First-principles data

[r2SCAN meta-GGA] 2H-SiC (P63mc), H substituting for Si, 1 in 24: onset of strong absorption (10 per μm) = 5.311 eV, reflectance at 589 nm = 18.39 %, refractive index at 589 nm = 2.458, extinction coefficient at 589 nm = 0.302, refractive index at 193 nm = 3.938, extinction coefficient at 193 nm = 1.131
[r2SCAN meta-GGA] Cu₂La₂O₅ (No. 55), Hf on the Cu site, 1 in 8: density of states within about 0.4 eV of the Fermi level = 0.204 states/eV per atom
[r2SCAN meta-GGA] RbMo3S3 (P63/m), Mn substituting for Mo, 8.33% Mn (remark: doubtful: the moment doesn't fit the electron count, so bands are partly filled on this k-mesh): net spin moment of the cell = 1.667 μB, largest spin moment on one atom = 2.584 μB
[DFT-LDA] VLi₆SbO₈ (No. 3) (remark: doubtful: it includes the strain energy of another functional's geometry): formation energy = -2.39 eV per atom
[DFT (PBEsol)] In₅Ag₁₂Au₂ (No. 12): shortest distance between two atoms = 2.748 Å
[OFR2] Mo₂Ti₅C₇ (No. 166) (remark: doubtful: it includes the strain energy of another functional's geometry): formation energy = -0.76 eV per atom
[r2SCAN meta-GGA] SnSi3 (P3m1), neutral Si vacancy (site 4 of 9), 36-atom cell: mean outward shift of the defect site's first shell of neighbours = 0.001 Å, largest shift of a host atom = 0.237 Å
[vdW-DF3-opt2] Cu8Al3 (C2/m), (100) surface, 8.0 Å film: work function = 4.69 eV
[GW (G0W0@HSE06)] pyrochlore Ta₂Ca₂O₇: theoretical widest gap near the Fermi level = 4.553 eV, theoretical gap between filled and empty levels = 4.553 eV
[PET-OMat-S (machine-learned potential)] AuCo₂Hf₂ (No. 127): elastic constant C44 = 68.58 GPa, Poisson's ratio (Hill average) = 0.352, longitudinal speed of sound in a polycrystal = 4.034 km/s, transverse speed of sound in a polycrystal = 1.927 km/s, elastic Debye temperature = 256.4 K
[HSE12s] AlZn₂Cu₅(100) surface (No. 139), 7.4 Å film (remark: doubtful): density of states within about 0.2 eV of the Fermi level = 0.302 states/eV per atom
[r2SCAN meta-GGA] alpha′-InAg₃, Be on the Ag site, 1 in 24: density of states within about 0.4 eV of the Fermi level = 0.291 states/eV per atom